Computed values

cubic Y2O3 (space group Ia-3), Hf on Y's site, charge -1, on the Y site with 6 O at 2.25 to 2.33 Å / DFT (r2SCAN) / Bader charge of Y (mean over 3 atoms 3.5 Å from the defect's centre, the higher in value of 2 sorts there) 2.20 e / Bader charge of Y (one atom 3.6 Å from the defect's centre) 2.11 e / Bader charge of Y (mean over 2 atoms 3.8 Å from the defect's centre) 2.21 e / Bader charge of O (one atom 4.0 Å from the defect's centre) -1.47 e / Bader charge of O (one atom 4.3 Å from the defect's centre) -1.46 e / Bader charge of Y (one atom 4.4 Å from the defect's centre) 2.19 e